Calculated properties

When the H–Al complex (H_i–Al_Y) in cubic yttrium oxide (space group Ia-3, no. 206) (most stable geometry for each charge state) is calculated with HSE06 (remark: not checked against measurements), the transition level above valence band (+2/+1) is 0.65 eV, the pressure coefficient of the transition level's height above the valence band (+2/+1) is -18 meV/GPa and the pressure coefficient of the transition level's depth below the conduction band (+2/+1) is 47 meV/GPa.

When tricarbonyl(trimethylenemethane)ruthenium adsorbed on a full inhibitor layer of (dimethylamino)trimethylsilane (bound by SiMe3(NMe2) + H* → SiC3H9* + C2H7N; 2.8 per nm²) on Cu2O(100) with 5.6 bridging OH per nm² (a model of copper's native oxide) (1.43 nm² cell, gas at 10 Pa) is calculated with transition-state theory on optB88-vdW//r2SCAN+rVV10 (remark: not checked against measurements; with estimated vibrations), the log10 of the equilibrium fractional coverage by the intact molecule, ignoring reactions (250 °C) is -10.1.